First-principles data

When the monoclinic ZnWO4(001) surface (film thickness 7.4 Å) is calculated with PBEsol, the EA is 5.56 eV.

When the SnSiC2(11-20) surface (#160) (film thickness 5.0 Å) is calculated with PBE, the EA is 4.60 eV.

We ran PBE on the rock-salt NaF(001) surface (#225) (film thickness 4.7 Å) and found that its EA is 1.29 eV.

When the (10-10) surface of LiGaS2 (P-3m1) (12.2 Å film) is calculated with PW91, the EA is 4.86 eV.

When a 2D sheet of SiP is calculated with revPBE, the EA is 3.75 eV.

We ran SCAN on the Ca2NBr(11-20) surface (#166) (film thickness 7.3 Å) and found that its EA is 1.54 eV.

Measurements on PbSe (Fm-3m) find an electron affinity of 4.2 eV. When the rock-salt PbSe(001) surface (#225) (film thickness 9.2 Å) is calculated with WC, the EA is 3.67 eV.

We ran r2SCAN+D3(BJ) on the Cd4SeTe3(010) surface (#8) (film thickness 4.6 Å) and found that its EA is 3.37 eV.

Experiment gives Al2O3 (phase not stated) an electron affinity of 1.92 eV. When the α-Al2O3(0001) surface (film thickness 10.8 Å) is calculated with LDA, the EA is 2.06 eV.

When a 2D sheet of HfZr2S6 is calculated with PBE, the EA is 5.23 eV.

We ran PBE on the InGa2PAs2(100) surface (#44) (film thickness 4.0 Å) and found that its EA is 3.65 eV.

When the (001) surface of AgReO4 (I41/a) (11.6 Å film) is calculated with HSEsol, the EA is 4.83 eV.

In the lab, ZrO2 (phase not stated) shows an electron affinity of 2.5 eV. We ran HSE06@PBE on the anatase-type ZrO2(001) surface (film thickness 13.5 Å) and found that its EA is 2.10 eV.

When a film with its surfaces parallel to the (110) planes of InP (approximately 13 Å thick) is calculated with PBE, the EA is 4.17 eV.

When a 2D sheet of PtPdSe2S2 (#7) (2-layer-thick film) is calculated with LDA, the EA is 4.41 eV.

We ran r²SCAN on the InI(001) surface (#63) (film thickness 11.7 Å) and found that its EA is 3.43 eV.

We ran LDA on a 2D sheet of GaS (#166) (1-layer) and found that its EA is 3.88 eV.

When a 2D sheet of Hf3Se5Te (#146) (2-layer-thick film) is calculated with PBE+D3(BJ) (remark: doubtful), the EA is 4.94 eV.

When the (100) surface of LaCuOSe (P4/nmm) (4.0 Å film) is calculated with LAK, the EA is 2.75 eV.

We ran LDA on the MgAl2N2(11-20) surface (#166) (film thickness 9.1 Å) and found that its EA is 3.44 eV.

When a sheet of Hg6Si2O7 (C2/m) (2 layers) is calculated with HSEsol, the EA is 3.92 eV.

When a 2D sheet of HgSbSeS2 is calculated with PBEsol, the EA is 4.80 eV.

We ran LAK on a (0001) film of Lu2O3 (about 12 Å thick, with Se for the outermost O) and found that its EA is 4.76 eV.

When the (11-20) surface of Na2ClBr (R-3m) (10.4 Å film) is calculated with MS2, the EA is 1.85 eV.